Computed values

Compound & Space group & Method & Heat of formation [eV atom⁻¹] \\
\hline
Ni3ZnN & Pm-3m & DFT-r2SCAN & -0.17 \\